Computed values

compound	case	functional	result
C interstitial solute at the 22° (10 -9 -1 7)/(5 -11 6 7) asymmetric GB in hcp-Ru	ML-potential energy ranking 74 of 101 (1 = lowest energy), solute loading 0.84 atoms per nm²	r2SCAN meta-GGA	shortest carbon-ruthenium distance 1.92 Å; C solute Bader net charge -0.77 e; atomic volume of the C solute (Voronoi) 9.9 Å³
interstitial C at the Σ3 (112)[1-10] STGB in CsCl-structured RuAl	1.15 at/nm² of solute	r2SCAN meta-GGA	shortest carbon-ruthenium distance 1.95 Å; shortest carbon-aluminum distance 2.02 Å; C solute Bader net charge -1.52 e; grain boundary expansion relative to the clean boundary, measured along the boundary normal 0.07 Å